Simulation summary

According to r2SCAN+rVV10, MgNiSc2Te4 (space group Fd-3m, #227) has a bulk modulus of 51 GPa.
According to r²SCAN, SrLa3Al4O12 (space group P4/mmm, #123) has a volume of 11 Å³ per atom.
According to DD-r2SCANH with spin-orbit coupling, Ba3(BO3)P (space group P63/mmc, #194) has an excess of the least direct gap over the band gap by DD-r2SCANH of 0.19 eV.
At the DD-RSH-CAM, as a correction to r2SCAN+rVV10 level, the (0001) surface plane of Mg2Ga4O2S5Cl2 (space group P-3m1, #164) shows an ionisation energy by DD-RSH-CAM of 9.80 eV and an electron affinity by DD-RSH-CAM of 7.42 eV.
According to r²SCAN, H_i in Nd12ScMg45 (space group R3m, #160) (remark: 4f moments left out) has a binding energy of one added H atom of 1.21 eV, a volume that one added H atom takes up of 0.8 Å³ and a change of the cell's net moment with one H atom added of 1.28 μB.
At the r²SCAN level, InPaO4 (space group I41/a) shows a volume of 13 Å³ per atom.
According to PBEsol, AcSi2 (space group P6/mmm, #191) has a formation energy of -0.6 eV per atom.
According to r2SCAN+rVV10, Rb3AuIn8 (space group I-4m2, #119) has a bulk modulus of 33 GPa.
According to r²SCAN, Mg2Ti3Nb4N9 (space group Fm-3m, #225) has a net magnetic moment of 0.0 μB per atom.
According to HSEsol, HgTiO3 (mercury titanate) (space group C2/m, #12) has a calculated least direct gap of 3.51 eV, a calculated band gap with spin-orbit coupling of 3.52 eV and a density of 7.68 g/cm³.
According to r²SCAN, the (10-1) surface of Sc2Zr7N10 (space group C2/m) has a work function of 2.3 eV.
At the r2SCAN+rVV10 level, the (100) surface plane of Sn3O4 (tritin tetraoxide) (space group P21/c, #14) shows a surface energy of 0.2 J/m².